Computed values

With r2SCAN meta-GGA, we obtain for tetragonal Hf2ON2 (No. 139) a 1D u_rms(Hf) at 298 K of 0.064 Å, a 1D u_rms(O) at 298 K of 0.120 Å and a 1D u_rms(N) at 298 K of 0.077 Å.

With r2SCAN meta-GGA, we obtain for hexagonal BaMo3Se3 (No. 176) a 1D u_rms(Ba) at 298 K of 0.109 Å, a 1D u_rms(Mo) at 298 K of 0.069 Å and a 1D u_rms(Se) at 298 K of 0.089 Å.

Calculations on rhombohedral MnPtF6 (No. 148) with r2SCAN+U yield a 1D u_rms(Mn) at 298 K of 0.101 Å, a 1D u_rms(Pt) at 298 K of 0.088 Å and a 1D u_rms(F) at 298 K of 0.127 Å.

Calculations on tetragonal silver aluminium selenide (No. 84) with r2SCAN+rVV10 yield a 1D u_rms(Ag) at 298 K of 0.234 Å, a 1D u_rms(Al) at 298 K of 0.154 Å and a 1D u_rms(Se) at 298 K of 0.156 Å.

Calculations on hexagonal cadmium oxide (No. 186) with r2SCAN meta-GGA yield a 1D u_rms(Cd) at 298 K of 0.136 Å and a 1D u_rms(O) at 298 K of 0.134 Å.

With r2SCAN meta-GGA, we obtain for corundum-type Mg4Ta2O9 a 1D u_rms(Mg) at 298 K of 0.072 Å, a 1D u_rms(Ta) at 298 K of 0.056 Å and a 1D u_rms(O) at 298 K of 0.071 Å.

With r2SCAN+U, we obtain for monoclinic Nd2CoMnO6 (No. 14) a 1D u_rms(Nd) at 298 K of 0.068 Å, a 1D u_rms(Co) at 298 K of 0.063 Å, a 1D u_rms(Mn) at 298 K of 0.055 Å and a 1D u_rms(O) at 298 K of 0.078 Å.

Calculations on GaCrS3 (Pnma) with r2SCAN meta-GGA yield a 1D u_rms(Ga) at 298 K of 0.099 Å, a 1D u_rms(Cr) at 298 K of 0.084 Å and a 1D u_rms(S) at 298 K of 0.094 Å.

Calculations on CsCuS4 (P212121) with r2SCAN+rVV10 yield a 1D u_rms(Cs) at 298 K of 0.158 Å, a 1D u_rms(Cu) at 298 K of 0.135 Å and a 1D u_rms(S) at 298 K of 0.132 Å.

With r2SCAN+rVV10, we obtain for CdInSbTe (R3m) a 1D u_rms(Cd) at 298 K of 0.154 Å, a 1D u_rms(In) at 298 K of 0.134 Å, a 1D u_rms(Sb) at 298 K of 0.124 Å and a 1D u_rms(Te) at 298 K of 0.131 Å.

Calculations on hexagonal BaAgAs (No. 194) with r2SCAN+rVV10 yield a 1D u_rms(Ba) at 298 K of 0.100 Å, a 1D u_rms(Ag) at 298 K of 0.108 Å and a 1D u_rms(As) at 298 K of 0.101 Å.

Calculations on hexagonal Sr7H12Cl2 (No. 174) with r2SCAN meta-GGA yield a 1D u_rms(Sr) at 298 K of 0.094 Å, a 1D u_rms(H) at 298 K of 0.161 Å and a 1D u_rms(Cl) at 298 K of 0.112 Å.

With r2SCAN meta-GGA, we obtain for Nd3NbO7 (Pnma) a 1D u_rms(Nd) at 298 K of 0.073 Å, a 1D u_rms(Nb) at 298 K of 0.065 Å and a 1D u_rms(O) at 298 K of 0.096 Å.

Calculations on tetragonal BaCa4Co2N4 (No. 130) with r2SCAN meta-GGA yield a 1D u_rms(Ba) at 298 K of 0.108 Å, a 1D u_rms(Ca) at 298 K of 0.086 Å, a 1D u_rms(Co) at 298 K of 0.082 Å and a 1D u_rms(N) at 298 K of 0.096 Å.

With r2SCAN meta-GGA, we obtain for calcium carbide-III a 1D u_rms(Ca) at 298 K of 0.104 Å and a 1D u_rms(C) at 298 K of 0.122 Å.

With r2SCAN meta-GGA, we obtain for cubic Na8SnP4 (No. 227) a 1D u_rms(Na) at 298 K of 0.158 Å, a 1D u_rms(Sn) at 298 K of 0.105 Å and a 1D u_rms(P) at 298 K of 0.115 Å.